{"formula": "TaNb3Al12", "sg": "P2/m", "case": "Ga_Al defect (site 1 of 6), 1/24 substitution", "xc": "DFT (r2SCAN)", "mean density of states in a window of roughly ±0.4 eV centred on EF [states/eV per atom]": 0.154}
{"formula": "Sr2Cu4InGe3", "sg": "P-4m2", "xc": "AM05", "mean density of states in a window of roughly ±0.4 eV centred on EF [states/eV per atom]": 0.438}
{"formula": "Heusler MnCo2Ge", "case": "Li_Ge defect, 1/8 substitution", "xc": "DFT-PBEsol", "mean density of states in a window of roughly ±0.4 eV centred on EF [states/eV per atom]": 0.461, "spin polarisation near the Fermi level [%]": 69.95, "total magnetization of the cell [Bohr magnetons]": 37.03, "largest on-site spin moment [Bohr magnetons]": 2.843}
{"formula": "Sr2CaPt8Pd", "sg": "C2/m", "xc": "DFT (r2SCAN)", "mean density of states in a window of roughly ±0.4 eV centred on EF [states/eV per atom]": 0.580}
{"formula": "Ag10In3SnSb2", "sg": "Pm", "case": "O_i^0 defect, calculated in a cell of 32 atoms", "xc": "r2SCAN+D3(BJ)-ATM", "mean density of states in a window of roughly ±0.4 eV centred on EF [states/eV per atom]": 0.285}
{"formula": "Ca2La3Sn3", "sg": "P63/mcm", "xc": "HISS", "remark": "doubtful: the average over energy may be far from the value at the Fermi level itself, and can even change the other way", "mean density of states in a window of roughly ±0.4 eV centred on EF [states/eV per atom]": 0.387}
{"formula": "Ir3Cu", "sg": "P4/mmm", "case": "Ir_Cu^0 defect, calculated in a cell of 32 atoms", "xc": "mBEEF", "mean density of states in a window of roughly ±0.4 eV centred on EF [states/eV per atom]": 0.864}
{"formula": "NbRhCo4", "sg": "F-43m", "xc": "MS1", "mean density of states in a window of roughly ±0.4 eV centred on EF [states/eV per atom]": 0.990, "spin polarisation near the Fermi level [%]": -51.45, "largest on-site spin moment [Bohr magnetons]": 1.715}
{"formula": "MoP", "sg": "P3m1", "case": "In substituting for Mo, 1 in 18", "xc": "r2SCAN+rVV10", "mean density of states in a window of roughly ±0.4 eV centred on EF [states/eV per atom]": 0.368}
{"formula": "NbNiAl2", "sg": "I-4m2", "case": "Cd_Al defect (site 2 of 2), 5.56% Cd-doped", "xc": "AM05", "mean density of states in a window of roughly ±0.4 eV centred on EF [states/eV per atom]": 0.804}
{"formula": "LiRhGa2", "sg": "Fm-3m", "xc": "hybrid DFT (HSE06)", "mean density of states in a window of roughly ±0.4 eV centred on EF [states/eV per atom]": 0.305}
{"formula": "Fe7CoB4", "sg": "Amm2", "case": "Co_Fe^0 defect (site 5 of 5), calculated in a cell of 36 atoms", "xc": "r2SCAN+rVV10", "mean density of states in a window of roughly ±0.4 eV centred on EF [states/eV per atom]": 0.498, "spin polarisation near the Fermi level [%]": -47.85, "total magnetization of the cell [Bohr magnetons]": 51.69, "largest on-site spin moment [Bohr magnetons]": 2.641}
{"formula": "LaRuIrP2", "sg": "P4/nmm", "case": "H_i^0 defect, calculated in a cell of 30 atoms", "xc": "optB88-vdW", "mean density of states in a window of roughly ±0.4 eV centred on EF [states/eV per atom]": 0.361}
{"formula": "La4Pd2Sn5", "sg": "C2/m", "case": "Y_La defect (15-fold site), 1/12 substitution", "xc": "DFT-PBEsol", "mean density of states in a window of roughly ±0.4 eV centred on EF [states/eV per atom]": 0.536}
{"formula": "MgY3C", "sg": "Pm-3m", "xc": "DFT (r2SCAN)", "mean density of states in a window of roughly ±0.4 eV centred on EF [states/eV per atom]": 0.912}
{"formula": "Ti5Hf2C2N5", "sg": "P-1", "xc": "DFT-PBEsol", "mean density of states in a window of roughly ±0.4 eV centred on EF [states/eV per atom]": 0.324}